Calculated properties

cadmium manganese oxide Cd2Mn3O8 [No. 12] by PBEsol+DMFT (remark: not the ground state) => computed bandgap energy 2.19 eV
intermetallic Sr4AuGa [No. 123], (110) surface plane, t_film = 8.2 Å by GGA-PBEsol => computed bandgap energy 0.00 eV
Ag1 Ga1 O1 S1 [No. 14], (110) surface plane, t_film = 9.2 Å by HSE => computed bandgap energy 2.51 eV
intermetallic Ti4CoSn [No. 124], (101) surface plane, t_film = 8.0 Å by HSE => computed bandgap energy 0.00 eV
intermetallic Cs2CdPb [No. 63] by evGW0@r2SCAN => computed bandgap energy 0.87 eV
intermetallic Ir5Pt [No. 123] by HSE => computed bandgap energy 0.00 eV
intermetallic Zr2CoNi [No. 11] by PBEsol+DMFT => computed bandgap energy 0.00 eV
ramsdellite TiO2 [Pnma], (100) surface, 18.8 Å film by GGA-PBEsol => computed bandgap energy 2.67 eV; vs lab value: bulk TiO2 (phase not stated): band gap 3.0 eV (bulk)
barium silver vanadium telluride BaAgVTe3 [No. 11] by HSE (remark: doubtful) => computed bandgap energy 0.54 eV
intermetallic Co2Cu3NiAl6 [No. 6] by SG4 => computed bandgap energy 0.00 eV
La8SbPTe6 [C2/m] by r²SCAN => computed bandgap energy 0.00 eV
intermetallic Pd4Ni5 [No. 139] by HSE => computed bandgap energy 0.00 eV